| crystal | symmetry | functional | remark | top zone-centre optical mode [cm^-1] |
|---|---|---|---|---|
| AgLi4Br5 | #160 | DFT (PBEsol) | without LO-TO splitting | 361 |